Q: What does transition-state theory on optB88-vdW//r2SCAN+rVV10 (no better than guessing on published processes) give for the initial uptake of bis(tert-butylimido)bis(dimethylamido)molybdenum after the inhibitor butanal (100 Pa; a layer with a one-molecule gap in each cell wherever it stays) on bare Mo(110) versus amorphous Si3N4 with 4.3 NH2 and 4.3 NH per nm² (partial pressure of the precursor: 10 Pa) (remark: r2SCAN+rVV10 missed its lab check on sticking probabilities; first steps on ideal surfaces, not a film's selectivity; one patch of a glass that a learned potential made; the slab has a lower form; this approach missed its lab check on selectivity; uptake on Mo(110) may be too low)?
A: The log10 of the uptake rate ratio of Mo(110) to Si3N4 at 150 °C is -56.6, the log10 of the uptake rate ratio of Mo(110) to Si3N4 at 250 °C is -46.2 and the log10 of the uptake rate ratio of Mo(110) to Si3N4 at 350 °C is -39.1.